First-principles data

According to DFT (PBEsol), Bi at the Σ5 (210)[001] symmetric tilt grain boundary in fcc Al (one solute atom per 0.89 nm²) (remark: the same calculation in r2SCAN missed its lab check) has a min E_seg vs. substitutional solute in bulk Al (E_seg < 0: segregation favored) of -1.11 eV.
According to HSE06 on r2SCAN+rVV10 geometries, Mo:Hf0.5Zr0.5O2, monoclinic P21/c, with Mo on 12.5% and compensating vacancies on 6.25% of the cation sites (fully relaxed, single Zr14Hf12Mo4O64 SQS) (remark: not checked against measurements) has a highest occupied state relative to that of the ferroelectric Pca2_1 phase (anion alignment) of -0.02 eV and a conduction-band offset relative to the polar Pca21 phase (anion-aligned) of -0.11 eV.